{"compound": "alpha-cristobalite SiO2 (101) surface carrying 4.9 × 10¹⁴ single silanols/cm²", "system": "band of the rock of CH3 bonded to Si (mixed with the antisymmetric Si-C stretch of CH3 bonded to Si; motion of the slab's own bonds; the 3rd highest in wavenumber of 3 such; 2 modes per cell) at the reacting site before the step O-SiMe3* + ZrCp(NMe2)3 → O-Zr(C5H5)(NMe2)2* + SiMe3(NMe2) (earlier: SiMe3(NMe2) binds at O-H and loses NMe2 as HNMe2), 1.6 nm² surface cell", "method": "r²SCAN+rVV10", "remark": "not checked against measurements; less sure, as it couples to atoms that were held", "out-of-plane IR intensity per cell [km/mol]": 1.8}
{"compound": "fully passivated Si(100)-2×1 with one NH2 on each dimer atom along one side of the row and one H on each along the other", "system": "band of the Si-H stretch of SiH bonded to three Si (one mode per cell) at the reacting site before the step N-H* + Hf(NEtMe)4 → N-Hf(NEtMe)3* + HNEtMe, 1.2 nm² surface cell", "method": "rev-vdW-DF2", "remark": "not checked against measurements", "out-of-plane IR intensity per cell [km/mol]": 21}